Calculated properties

formula	space group	case	functional	result
lithium thallium lead chloride LiTlPb₂Cl₆	R3	-	r²SCAN+rVV10	conduction-band effective mass 1.50 m₀
C2H3KS3	P21/c	-	r²SCAN+rVV10	average Bader volume of K 21.2 Å^3; average Bader volume of C 11.4 Å^3; average Bader volume of H 6.5 Å^3; average Bader volume of S 30.5 Å^3
yttrium iridium sulfide Y₅IrS₄	I4/mmm	-	HSE06	computed band gap with SOC 0.00 eV
Cs₂N₂Te	R-3m	-	r²SCAN+rVV10	energy above the convex hull 0.0 meV atom⁻¹; cohesive energy 3.54 eV/atom; D_calc 4.03 g/cm³; formation energy with SOC -0.805 eV/atom
CaMgSiO4	Pnma	-	r2SCAN	conduction-band effective mass 0.44 m₀
titanium copper germanide TiCuGe	Pnma	-	r2SCAN	free-carrier plasma energy without interband screening 2.53 eV; unscreened plasma energy (minimum over polarisation directions) 2.19 eV; position of the lowest plasmon resonance 18.06 eV; fraction of incident sunlight absorbed by an opaque specimen 48 %; fraction of daylight transmitted by a 10-nm-thick film 26 %; spectral extent of optical hyperbolicity 0.00 eV
intermetallic NiCu₅In₂	P4/mmm	-	r2SCAN	CIELAB lightness L* 82; a* coordinate in CIELAB color space 7; CIELAB yellow-blue coordinate b* 6; colour coordinate C* (CIELAB) 9
intermetallic LaCu₂Al₅	Immm	-	r2SCAN	CIELAB lightness L* 83; a* coordinate in CIELAB color space -2; CIELAB yellow-blue coordinate b* 0.00; colour coordinate C* (CIELAB) 2
AgGeSbO₅	C2/c	-	r2SCAN	⟨q_Bader⟩(Ag) 0.72 e; ⟨q_Bader⟩(Ge) 2.50 e; ⟨q_Bader⟩(Sb) 3.16 e; ⟨q_Bader⟩(O) -1.28 e
Sr2AlGe3	Pnma	-	r2SCAN	11 component of the elastic stiffness tensor in Voigt notation 82.0 GPa; 12 component of the elastic stiffness tensor in Voigt notation 37.4 GPa; 13 component of the elastic stiffness tensor in Voigt notation 26.0 GPa; 22 component of the elastic stiffness tensor in Voigt notation 75.3 GPa; 23 component of the elastic stiffness tensor in Voigt notation 25.7 GPa; 33 component of the elastic stiffness tensor in Voigt notation 102 GPa
intermetallic La₄CoRu	P2₁/c	Mössbauer hyperfine parameters of 99Ru	r2SCAN	Ru Mössbauer shift δ (w.r.t. Ru metal) 0.36 mm/s; Ru quadrupole coupling constant -0.29 mm/s; electric field gradient Vzz at Ru -3.76 ×10²¹ V/m²; asymmetry parameter of the electric field gradient at Ru 0.73
Y3RhPt2ZnIn2	Amm2	-	r2SCAN	computed band gap with SOC 0.00 eV
Na₅HF₄	R-3m	-	r2SCAN	energy above the convex hull 3 meV atom⁻¹; cohesive energy 3.54 eV/atom; D_calc 2.58 g/cm³
barium strontium copper oxide BaSrCu₂O₄	Amm2	-	r²SCAN+U	⟨q_Bader⟩(Ba) 1.51 e; ⟨q_Bader⟩(Sr) 1.59 e; ⟨q_Bader⟩(Cu) 1.02 e; ⟨q_Bader⟩(O) -1.29 e
La₂Ni₂AsP	P-6m2	-	r2SCAN	mean imaginary part of the interband dielectric function from 800 to 2500 nm 16
francium fluoride FrF₃	P2₁2₁2₁	-	r2SCAN	fluorine 2p occupation number per atom 5.3; normalized first moment of the occupied F 2p projected density of states about the VBM -1.48 eV
CaCr4C4	I4/m	-	r2SCAN	free-carrier plasma energy without interband screening 2.19 eV; unscreened plasma energy (minimum over polarisation directions) 2.05 eV; position of the lowest plasmon resonance 15.68 eV; fraction of incident sunlight absorbed by an opaque specimen 50 %; fraction of daylight transmitted by a 10-nm-thick film 30 %; spectral extent of optical hyperbolicity 0.00 eV
intermetallic AuZn₁₂Ga₆	R-3	-	r2SCAN	density of states at the Fermi level with spin-orbit coupling 0.30 per eV per atom
AgTeSe₃	C2/m	-	HSE06	computed lowest direct bandgap 0.25 eV; computed band gap with SOC 0.14 eV; computed direct gap Eg,dir with spin-orbit coupling included 0.26 eV
CsTeSe₃	P2₁/c	-	r²SCAN+rVV10	V/N 33.6 A^3/atom
intermetallic SrAu₂In₂	I4/mmm	-	r2SCAN	⟨q_Bader⟩(Sr) 1.47 e; ⟨q_Bader⟩(Au) -1.09 e; ⟨q_Bader⟩(In) 0.36 e
PbBiO₂I	I4mm	-	r2SCAN	ΔHf -1.21 eV/atom
Zr₃Ru₃Ge₂Si	P-62m	-	r2SCAN	R(450 nm) 51 %; R(550 nm) 51 %; R(633 nm) 53 %; R(650 nm) 53 %
intermetallic HfCoZnAl	F-43m	-	r2SCAN	interband contribution to ε2 at 3 eV 19; interband contribution to ε2 at 5 eV 12
Hf4IrCu3	Pmmm	193Ir Mössbauer spectrum	r2SCAN	Ir Mössbauer shift δ (w.r.t. Ir metal) 2.12 mm/s
yttrium rhodium silicide Y₂RhSi₂	C2/m	-	r2SCAN	slope of ln(magnetic moment) vs. ln(volume) 0.09; bulk modulus 109 GPa
Ag₃P₂O₇	Imma	-	r2SCAN	44 component of the elastic stiffness tensor in Voigt notation 23.8 GPa; 55 component of the elastic stiffness tensor in Voigt notation 24.3 GPa; 66 component of the elastic stiffness tensor in Voigt notation 23.8 GPa
CaGaSi	P63/mmc	-	r2SCAN	mean imaginary part of the interband dielectric function from 800 to 2500 nm 15
Ba5SrAu5	C2/m	-	r2SCAN	average Bader volume of Ba 36.5 Å^3; average Bader volume of Sr 21.6 Å^3; average Bader volume of Au 45.5 Å^3
intermetallic Nb₂Fe₃Ir	P6₃/mmc	-	r2SCAN	interband contribution to ε2 at 0.5 eV 143; interband contribution to ε2 at 0.75 eV 94; interband contribution to ε2 at 1 eV 59; interband contribution to ε2 at 1.25 eV 46; interband contribution to ε2 at 1.5 eV 35; interband contribution to ε2 at 2 eV 28
TiP₃O₉	Cc	-	r²SCAN+U	μ0M 0.070 T
Tl6SI4	P4/mnc	-	r²SCAN+rVV10 shifted to the HSE06 gap	refractive index at 589 nm (E ⊥ c) 2.85; index of refraction for c-polarized light (589 nm) 3.07